We ran GGA-PBE on Mg2CuPAs in P3m1 and found that its crystallographic density Dx is 3.881 g/cm³, its ⟨dNN⟩ is 2.552 Å, its a is 4.003 Å, its cell parameter along the c axis is 6.723 Å and its ⟨d⟩ from the Cu site to its 4 NNs is 2.527 Å.

We ran GGA-PBE on a 2D slab of tin monoxide (SnO) (uniaxial strain εyy = +0.75%, y in-plane and ⊥ shortest lattice vector) and found that its computed direct gap Eg,dir is 3.042 eV.

We ran HSE06@PBE on In2GaAlO6 in R3 (-1.5% uniaxial strain along [11-20]) and found that its computed bandgap energy is 3.8 eV.

When PbSi2C3 in P63mc is calculated with r²SCAN, the mean atomic volume is 13 A^3/atom.

When Ga2PAs in No. 156 ((0001)-plane biaxial strain: +4.5%) is calculated with GFN1-xTB (tight binding), the strain energy per atom is 35.17 meV atom⁻¹ and the average in-plane normal stress (+ tensile, − compressive) is 5.038 GPa.

When Ti2SiGe in C2/m (-1% biaxial strain in the (001) plane) is calculated with GGA-PBEsol, the lowest ω_opt(Γ) (< 0 if imaginary) is 55.36 cm^-1.

We ran SevenNet-0 (machine-learned potential) on Hf8C3N3 in No. 8 (ordered, space group Cm, 67% unlike pairs) and found that its Debye temperature (elastic) is 360.9 K.

When AlB2N2P in P3m1 is calculated with GGA-PBE, the effective mass of electrons is 0.41 m_0.

We ran vdW-DF-cx on Sr2HfNbO6 in P4/mmm (remark: doubtful: it includes the strain energy of another functional's geometry) and found that its ΔHf is -3.5 eV atom⁻¹.

We ran r²SCAN on Fe2Co2Pt in R3m and found that its a is 2.656 Å, its cell parameter along the c axis is 30.67 Å, its crystallographic density Dx is 11.29 g/cm³ and its ⟨dNN⟩ is 2.505 Å.

We ran PET-MAD-S 1.6 (machine-learned potential) on potassium calcium iodide (KCaI3) in No. 127 and found that its bulk elastic modulus is 17 GPa.

When tin (Sn) in No. 206 (-2% strain applied along the [001] axis) is calculated with GFN1-xTB (tight binding), the strain energy per atom is 0.982 meV atom⁻¹ and the uniaxial stress σ (positive in tension) is -0.437 GPa.

When Ge2Si3O10 in C2 is calculated with GGA-PBE (remark: doubtful: it relaxed to a cell whose proportions differ from the given one's by over 8%), the ΔHf is -2.3 eV atom⁻¹.

When NiCu9 in No. 187 is calculated with GGA-PBEsol, the total magnetic moment per atom is 0.0 Bohr magnetons per atom.

When Au2PdInSn4 in No. 10 ((001)-plane biaxial strain: +1.5%) is calculated with DFT-LDA, the density of states within about 0.2 eV of the Fermi energy is 0.432 states/eV per atom.

We ran r²SCAN on Zr5Sn3O in P63/mcm (+4.5% shear strain between [0001] and [1-100]) and found that its ⟨dNN⟩ is 2.657 Å, its smallest first-neighbour distance of tin is 2.905 Å and its maximum first-shell bond length around tin is 3.762 Å.

When NaLaSn2O6 in No. 25 is calculated with GGA-PBE, the computed bandgap energy is 1.7 eV.

When W3GeSi5 in No. 8 is calculated with GGA-PBEsol, the ΔHf is -0.4 eV atom⁻¹.

When ZrCoBi in F-43m (+1.5% uniaxial strain along [110], other dimensions held) is calculated with GGA-PBEsol, the strain energy per atom is 2.822 meV atom⁻¹ and the uniaxial stress σ (positive in tension) is 3.168 GPa.

We ran PET-OMAD-S (machine-learned potential) on MgCdGe2O6 in No. 146 and found that its mean atomic volume is 11 A^3/atom.

When CsCl-type thallium bromide is calculated with DFT-LDA, the computed bandgap energy is 1.3 eV. In experiments on TlBr (Pm-3m), the band gap is 2.68 eV (CsCl type).

We ran HSE on a sheet of ZnSnBr6 and found that its computed bandgap energy is 3.0 eV.

When 4H-zinc sulfide (input structure: variant 1 in space group P63mc) is calculated with GW (G0W0 from PBE), the computed direct gap Eg,dir is 3.290 eV. In the lab, it shows a band gap of 3.85 eV (4H).

When Sn5Ge3O8 in No. 8 (P = 1.5 GPa) is calculated with rev-vdW-DF2, the harmonic mean of the directional hole effective masses is 1.848 m_0.